| compound | space group | system | theory | D(E) averaged from about 0.4 eV below to about 0.4 eV above E<sub>F</sub> [states/eV per atom] |
|---|---|---|---|---|
| SnGe<sub>3</sub>Si<sub>10</sub> | R3m | neutral tin-on-silicon antisite defect (SnSi) (site 9 of 10), 42-atom cell | DFT (PBEsol) | 0.106 |
| intermetallic Pd<sub>6</sub>Al<sub>5</sub> | C2/m | - | r2SCAN-L | 0.383 |